## WS3 in P4/ncc
DFT-PBEsol results
shear modulus (Hill average): 20.80 GPa
Young's modulus (Hill average): 50.78 GPa
elastic constant C11: 149.5 GPa
elastic constant C12: 32.12 GPa
elastic constant C13: 12.45 GPa

## ordered Mg0.5Zn0.5O in R-3m, (0001)-plane biaxial strain: -1.5%
DFT-PBEsol results
strain normal to the (0001) plane: 0.941 %

## InGa5As2N8 in P-42m
DFT-r2SCAN results
energy of formation: 0.00 eV/atom

## Bi2O2Te in I4/mmm
DFT-PBEsol results
elastic constant C33: 104.2 GPa
elastic constant C44: 33.20 GPa

## H2InFeO4 in Pm
DFT-r2SCAN results
net moment: 0.00 μB/atom

## Cs2LiIrC6N6 in Fm-3m, +3.6% equibiaxial strain in (001), other strain components zero
DFT-PBEsol results
remark: without LO-TO splitting
top optical phonon: 2208 cm-1

## ordered Cd0.5Mg1.5SnO4 in Imm2, +0.75% shear, axes [010] and [100]
DFT-PBEsol results
computed smallest direct gap: 2.043 eV

## Ho2Sc2Co7Si2 in Pbam
DFT-PBE results
energy of formation: -0.36 eV/atom